InGaZnO4 with an amorphous structure, O atom (neighbours Ga at 2.05 Å (which has 6 O), In at 2.11 Å (6 O), In at 2.15 Å (3 O), In at 2.25 Å (5 O); 2.14 Å from the defect) at an O vacancy (charge 0; the missing O was bonded to 3 In and 1 Ga; nearest metals In at 1.7 Å, In at 2.2 Å, Ga at 2.2 Å, In at 2.3 Å and Ga at 3.5 Å) by LAK on r2SCAN geometries (remark: such values missed their lab check; a learned potential made the glass; it may ionize in a larger cell) -> ¹⁷O quadrupole coupling constant (C_Q) 0.94 MHz, quadrupolar asymmetry 0.30